pyridine adsorbed on Ru(0001), with a quarter layer of O in hcp hollows (2×2), molecularly adsorbed at 0.99 per nm² by vdW-DF2 -> shortest N-Ru bond length between adsorbate and surface 2.34 Å